Calculated properties

Calculations on ordered Ga₁.₅Al₀.₅Se₃ (C2/m, no. 12) with r²SCAN+rVV10 yield a crystal density of 4.82 g cm⁻³ and a cohesive energy Ec of 3.61 eV per atom.
With r²SCAN, we obtain for the (110) facet of copper magnesium gallium selenide CuMg₂GaSe₄ (I4̄2m, no. 121) a γ_surf of 0.5 J m⁻².
Calculations on Ni₂SiP₃ (R3̄, no. 148) with LDA yield a modulus of rigidity of 43 GPa and an E of 118 GPa.
Calculations on MnGaAl₂ intermetallic (I4/mmm, no. 139) with r²SCAN yield an average formation energy E_f for a vacancy set of 0.41 eV.
With HSE, we obtain for the lead hafnium oxide Pb₃HfO₈ (C2/c, no. 15) a formation energy per atom of -1.5 eV per atom.
With r²SCAN, we obtain for the hafnium iron silicide HfFe₆Si₆ (Immm, no. 71) a bulk modulus K of 164 GPa.
Calculations on Y3AgO6 (P-1) with r²SCAN yield a crystal density of 5.79 g cm⁻³, a decomposition energy (negative if stable) of -9 meV atom⁻¹ and a cohesive energy Ec of 6.18 eV per atom.
With r²SCAN, we obtain for the yttrium niobium oxide YNb₃O₆ (P6₃22, no. 182) a crystal density of 5.94 g cm⁻³, a decomposition energy (negative if stable) of 22 meV atom⁻¹ and a cohesive energy Ec of 7.01 eV per atom.